amorphous In-Zn mixed oxide with a molar In-to-Zn ratio of 2:1, In atom (bonded to 5 O; to 6 O without the defect; 2.44 Å from the defect) at an O vacancy holding one H (charge +1; as H on metal; the missing O was bonded to 4 In; nearest metals In at 1.9 Å, In at 2.1 Å, In at 2.4 Å, In at 2.6 Å and In at 3.3 Å) by r2SCAN (remark: such values missed their lab check, which had only other elements; a learned potential made the glass) => ¹¹⁵In quadrupole coupling C_Q (eQV_zz/h) 260 MHz, electric field gradient asymmetry parameter 0.35